Simulation summary

Task: estimate the r2SCAN + SOC + Boltzmann transport with a constant mean free path result for luberoite (Pt5Se4) (after r2SCAN structural relaxation, unit cell with b < a < c) (remark: the same calculation in r2SCAN missed its lab check).
Answer: direction-averaged initial slope dρ_H/dB of the ordinary Hall resistivity at 295 K (negative if electron-like) 0.978 ×10⁻¹⁰ m³/C

Q: What does LC-ωPBE-D3(BJ)/SMD//B3LYP-D4 give for the aqueous cleavage of the Si-C bond of SiF3-CH2CH2SiH3 (a cluster model of SiC or SiCO) by water (3 further explicit waters, in pure water, associative path) (remark: this method missed its lab check; the change with temperature is unreliable)?
A: The common logarithm of the transition-state theory (TST) rate per bond per second in pure water at 80 °C is -9.8 and the common logarithm of the transition-state theory (TST) rate per bond per second in pure water at 160 °C is -7.3.

Task: estimate the r2SCAN on r2SCAN+rVV10 geometries result for a surface Ni atom (bonded to 4 Si, and to C and Zn of the adsorbate; 0.2 Å above the adsorbate-free surface's top heavy atom) beside reacted ZnEt2 (split into C2H5Zn (on Ni and Si) and C2H5 (on Si)) on bare (010) surface of NiSi (space group Pnma, b < a and b < c) (at a coverage of 0.44/nm²) (remark: the thin slab distorts; the surface is metastable, as it has a lower form; other products may be lower).
Answer: atoms-in-molecules (AIM) charge on Ni in the ground state -0.33 e and Q_Bader of Ni (final state, incl. core-hole charge) 0.03 e

Q: What does DD-r2SCAN give for a substitutional Nb atom in cubic diamond (C) (most favourable atomic arrangement for each defect charge)?
A: The lowest eigenvalue of the elastic dipole tensor in charge state +1, with the Fermi level at the VBM (positive for lattice expansion) is 19.7 eV, the middle of the three eigenvalues of the elastic dipole P, charge state q = +1, Fermi level pinned at the VBM, P > 0 for expansion is 54.5 eV and the largest elastic dipole eigenvalue at charge +1, Fermi energy at the valence-band maximum (positive if the lattice expands) is 54.5 eV.

Task: estimate the ωB97M-V//r2SCAN+rVV10 result for the reaction Al(C2H5)2* + F* → AlF(C2H5)2(g) at the added Al atom (originally bonded to 5 F) on α-AlF3(01-12) with one added AlF3 unit (1.92 nm² cell) (remark: not checked against measurements; a state may be metastable).
Answer: energy change on desorption of the etch product 2.99 eV

Task: estimate the LAK on r2SCAN geometries result for a Ga atom (with a share of the trapped electrons; neighbours O at 1.86, 1.90 and 1.94 Å; nearest metal Ga at 2.46 Å; 5.19 Å from the defect) at an O vacancy holding one H (charge -1; as H on metal; the missing O was bonded to 2 In and 2 Zn; nearest metals In at 2.0 Å, Zn at 2.0 Å, In at 2.5 Å, Zn at 2.8 Å and Ga at 3.6 Å) in amorphous InGaZnO4 (remark: such values missed their lab check; a learned potential made the glass; it may ionize in a larger cell; metals trap two of the electrons, and in HSE06 such forms are almost never as stable as charge +1).
Answer: ⁷¹Ga quadrupole coupling constant (C_Q) -19.6 MHz and EFG tensor asymmetry 0.57

Task: estimate the HSE06 on r2SCAN geometries result for an O atom (bonded to 3 In and 1 Zn; 3.42 Å from the defect) at interstitial H (charge -1; as a hydroxyl; nearest metals Zn at 2.4 Å, Zn at 2.4 Å, In at 2.7 Å, In at 2.7 Å and Ga at 2.7 Å) in a-In–Ga–Zn–O with cation ratio In:Ga:Zn = 5:1:3 (remark: such values missed their lab check; a learned potential made the glass; it may ionize in a larger cell; metals trap two of the electrons, and in HSE06 such forms are almost never as stable as charge +1; the sign means little, as η is near 1).
Answer: ¹⁷O quadrupolar coupling constant C_Q 1.84 MHz

Q: What does r2SCAN give for Sc on the Al site at the coincidence interface between Al3Sc(111) and Ta-terminated TaN(0001) in the WC structure (ground-state site, one antisite per 0.87 nm² of interface, 1:4 surface-cell match, rotation angle 0°, TaN under -1.6% and -1.6% in-plane strain) (remark: an idealized interface, with no sites tried inside the TaN)?
A: The nearest-neighbour Sc-Al distance of the antisite atom is 2.88 Å, the nearest-neighbour Sc-Ta distance of the antisite atom is 2.94 Å, the d_min(Sc-Sc) from the antisite atom is 2.95 Å, the nearest-neighbour Sc-N distance of the antisite atom is 3.90 Å, the Sc antisite Hirshfeld magnetic moment is 0.00 Bohr magnetons and the atomic volume of the Sc antisite from Voronoi tessellation is 18.1 Å^3.

Q: What does RPBE on rescaled PBEsol geometries give for the (4 3 -1)-oriented surface of RuAl [Pm-3m] (unreconstructed (110) vicinal) (remark: not checked against measurements)?
A: The specific surface energy is 2.3 J m⁻².

Task: estimate the r2SCAN result for the N_O defect in a-In-Ga-Zn-O with a cation ratio of In:Ga:Zn = 1:2:1 (remark: a learned potential made the glass; not checked against measurements, and a related check on crystals missed; a single hole may be bound too weakly).
Answer: standard deviation over sites of the effective correlation energy U 0.74 eV

Task: estimate the r2SCAN+rVV10 result for a gain peak (mostly the O-H stretch of OH bonded to Ru and Si) in the infrared difference spectrum (after less before, reacting groups only, field normal to the surface, 20 cm-1 line width) of the step O-H* + RuCp2 → O-Ru(C5H5)* + CpH on α-cristobalite SiO2(101) with 4.9 single silanols per nm² (1.6 nm² cell) (remark: not checked against measurements; the product may have lower forms).
Answer: IR intensity gain per cell, expressed as a single line of equal peak height 6.3 km/mol

Task: estimate the HSE06 (relaxed in HSE06) result for the N_O defect in a-In-Zn-O (In/Zn = 1/2) (site-averaged, EF at the CBM, relative to ½N2 and ½O2) (remark: a learned potential made the glass; not checked against measurements, and a related check on crystals missed).
Answer: E_form, charge state +1 5.07 eV, E_form, charge state 0 4.66 eV and E_form, charge state -1 4.03 eV

Q: What does PBE0-D3(BJ)//ωB97X-D3(BJ) give for electron-impact ion-pair formation from gas-phase PbOF giving PbO⁺ and F⁻ (remark: not checked against measurements)?
A: The 0 K thermochemical limit for the reaction is 8.64 eV.

Task: estimate the B3LYP-D4/C-PCM result for the second TS in the aqueous Ga-O bond-breaking reaction between H3PO4 and the Ga(OH)F(H2O)-OGa(OH)2(H2O) cluster model of Ga2O3 (3 further explicit waters, etchant at 1 mol/L, a path on which the metal first binds the new group; at this point: Ga-O breaks).
Answer: Ga–O distance to the leaving group 2.682 Å and imag. freq. (abs. value) 103 1/cm

Q: What does transition-state theory on ωB97M-V//r2SCAN+rVV10 give for bis(tert-butylimido)bis(dimethylamido)molybdenum adsorbed on amorphous TiO2 with 4.1 OH per nm² (1.46 nm² cell, gas at 10 Pa) (remark: not checked against measurements; one patch of a glass that a learned potential made)?
A: The log10 of the equilibrium fractional coverage by the intact molecule at 250 °C, ignoring reactions is -2.9.

Q: What does LAK on r2SCAN geometries give for an In atom (with a share of the trapped electrons; neighbours O at 2.13, 2.20, 2.21 and 2.40 Å; nearest metal Ga at 2.66 Å; 1.93 Å from the defect) at an O vacancy (charge 0; the missing O was bonded to 1 In and 2 Ga; nearest metals Ga at 1.4 Å, In at 1.9 Å, Ga at 2.0 Å, In at 3.5 Å and In at 3.6 Å) in a-In–Ga–Zn–O with cation ratio In:Ga:Zn = 4:1:1 (remark: such values missed their lab check, which had only other elements; a learned potential made the glass)?
A: The ¹¹⁵In C_Q is -183 MHz and the EFG tensor asymmetry is 0.61.

Task: estimate the optB86b-vdW on r2SCAN geometries result for Ni on Ti's site in TiSi2 [Fddd] (remark: not checked against measurements).
Answer: defect formation energy of dissolved Ni, chemical potentials fixed by bulk Ni and bulk Ti 2.08 eV

Q: What does transition-state theory on optB88-vdW//r2SCAN+rVV10 give for the reaction [C5H7O2]* + Hf(NMe2)4 → NMe2* + [C5H7O2]Hf(NMe2)3* (Hf(NMe2)4 = tetrakis(dimethylamido)hafnium) at a full inhibitor layer of acetylacetone (enol) (bound by Hacac → C5H7O2* + ½ H2; 2.7 per nm²) on clean copper (111) surface (lateral cell area 1.48 nm², under 10 Pa of gas) (remark: not checked against measurements; an unconfirmed saddle; includes a rearrangement of the surface; with estimated vibrations)?
A: The Ea(from adsorbed state, 250 °C) in the Arrhenius rate law is 0.85 eV, the log10 of the surface reaction rate constant relative to the adsorbed state, k in s⁻¹, T = 250 °C is 4.9 and the log10 of the gross forward rate per site in s⁻¹ at 250 °C, not corrected for the reverse reaction is 1.0.

Q: What does r2SCAN+rVV10 give for rutile TiO2 with 4 interstitial H and 1 Ti vacancy in 16 formula units (most stable configuration found, fully relaxed, C2/m symmetry, ideal rutile axes, a ≤ b) (remark: this method missed its lab check; functionals disagree on whether it's polar; undoped rutile TiO2 comes out much too soft)?
A: The soft-mode frequency along the a axis is 72 1/cm, the soft-mode frequency (E ∥ b) is 72 1/cm, the polar soft-mode frequency ωSM along c is 51 1/cm, the proportion of the ionic dielectric response along a arising from the soft phonon is 0.25, the soft-mode fraction of the ionic dielectric constant along b is 0.25 and the soft-mode dielectric strength normalised to the sum over all polar phonons (E ∥ c) is 0.60.

Q: What does r2SCAN give for an O atom (bonded to 1 In, 1 Ga and 1 Zn at 1.81 to 2.08 Å) in amorphous In-Ga-Zn oxide (In:Ga:Zn = 1:3:2) (defect-free, quenched sample 7) (remark: such values missed their lab check; a learned potential made the glass)?
A: The ¹⁷O quadrupolar coupling constant C_Q is 4.29 MHz and the EFG tensor asymmetry is 0.66.

Q: What does r2SCAN on r2SCAN+rVV10 geometries give for a surface Al atom (bonded to 4 O, and to F of the adsorbate; 1.5 Å below the adsorbate-free surface's top heavy atom) beside reacted SF4 (split into F2OS (with O from the slab, with no bond to the surface), HF (with H from the slab, with no bond to the surface) and F (on Al)) on amorphous Al2O3 with 7.2 OH per nm² (coverage 0.90 per nm²) (remark: one small patch, and a learned potential made the glass; the surface is metastable, as it has a lower form; other products may be lower)?
A: The atoms-in-molecules (AIM) charge on Al in the ground state is 2.51 e and the Q_Bader of Al (final state, incl. core-hole charge) is 2.98 e.

Task: estimate the ωB97M(2)//PBE0-D3(BJ) result for the gas-phase reaction Ga(OtBu) → Ga(OH) + Me2C=CH2 (remark: not checked against measurements).
Answer: one-step enthalpic barrier at 298 K 254.3 kJ/mol

Q: What does RPBE//rev-vdW-DF2 give for the loss of one O atom from adsorbed HCO to the N/Ti-terminated TiN(100) surface, leaving CH* and O*?
A: The intrinsic activation energy of the surface step, from the adsorbed reactant is 0.73 eV.

Task: estimate the rev-vdW-DF2 result for the elementary step CH3CH* + O* → CH2CH* + OH* on Ir(211) (remark: this method missed its lab check).
Answer: activation energy Ea (reference: reactants adsorbed separately) 1.64 eV

Q: What does RPBE give for Si_Al at the metastable Σ5 (310)[001] STGB in θ-CuAl2 (1 solute atom per 0.91 nm²) (remark: not checked against measurements)?
A: The change in Griffith work of interfacial separation per solute atom (Rice-Wang, negative if embrittling), solute kept at the site where cleavage finds it is 0.18 eV.

Q: What does r2SCAN-D4/SMD//B3LYP-D4 give for the SiF3-OSi(NH2)3 + HF2⁻ reaction in water (Si–O cleavage, silicon oxynitride cluster model) (1 M etchant, 3 more waters treated explicitly, associative channel) (remark: this method missed its lab check; the change with temperature is unreliable)?
A: The log10 k (Eyring, per bond, k in s⁻¹, 80 °C, 1 M etchant) is 4.6.

Task: estimate the HSE06 on r2SCAN+rVV10 geometries result for monoclinic P21/c ZrO2 with 6.25% cation-site Y doping and 1.56% of O sites vacant for charge compensation (Zr30Y2O63 SQS supercell, one configuration, matched to the polar phase's (001) plane at +3% biaxial strain, own lowest-energy orientation) (remark: not checked against measurements).
Answer: computed band-gap energy (counting any defect levels) 5.1 eV

Q: What does r2SCAN+rVV10//rev-vdW-DF2 give for the elementary step HCOOH* + F* → HCOO* + HF* on W(110) (remark: the same calculation in rev-vdW-DF2 missed its lab check; the top lies below the separated reactants or products)?
A: The activation energy Ea (reference: reactants adsorbed separately) is 0.35 eV.

Task: estimate the PBEsol result for RP-structured Sr4Ti3O10 ((001) film at 0% biaxial strain, space group Cmce, the ideal Ruddlesden-Popper cell's axes a ≤ b, single domain at 0 K and fixed strain) (remark: the same calculation in r2SCAN+rVV10 missed its lab check).
Answer: out-of-plane differential permittivity averaged over fields from −1 to +1 MV/cm 39.8, P_ind normal to the film (E = 1 MV/cm) 3.44 μC cm⁻² and stored energy density U (E = 1 MV/cm, out of plane) 1.72 J/cm³

Q: What does PBEsol ΔSCF on r2SCAN+rVV10 geometries give for a surface F atom (bonded to Hf; 0.5 Å below the adsorbate-free surface's top heavy atom) beside intact adsorbed RuO4 on surface-fluorinated (-111)-oriented monoclinic HfO2 (fluorine areal density 18.3 nm⁻²) (at a coverage of 0.76/nm²) (remark: its lab check passed, but had no case like this; the surface is metastable, as it has a lower form; a bond of the surface opens)?
A: The F 1s BE (vs. E_vac of the adsorbate-free surface, one-point calibration to experiment) is 691.06 eV.

Q: What does transition-state theory on r2SCAN+rVV10 give for tricarbonyl(1,3-cyclohexadiene)ruthenium adsorbed on a full inhibitor layer of aniline (bound by aniline → C6H6N* + ½ H2; 1.9 per nm²), less one molecule per cell, on clean ruthenium (0001) surface (in-plane cell area 1.57 nm²) (remark: not checked against measurements; with estimated vibrations)?
A: The activation energy for molecular desorption from the Arrhenius equation at 250 °C is 4.52 eV, the log10 of the attempt frequency for molecular desorption in s⁻¹ at 250 °C is 20.9, the log10 of the molecular desorption rate constant in s⁻¹ at 150 °C is -32.9, the log10 of the molecular desorption rate constant in s⁻¹ at 250 °C is -22.6 and the log10 of the molecular desorption rate constant in s⁻¹ at 350 °C is -15.7.

Task: estimate the scalar-relativistic PBE0 result for an isolated neutral H–Sb atom pair (collision treated classically, repulsive wall only, lowest state found, as a function of relative translational energy) (remark: not checked against measurements).
Answer: σMT(E = 100 eV) 1.18 Å², σMT(E = 300 eV) 0.550 Å², σMT(E = 1000 eV) 0.204 Å² and σMT(E = 3000 eV) 0.0654 Å²